Nb3MoS5Se3 in #156
functional: rVV10
average volume per atom: 21 Å3/atom

Cr2AlB in #194, -1.6% uniaxial strain along [11-20]
functional: hybrid DFT (HSE06)
average volume per atom: 11 Å3/atom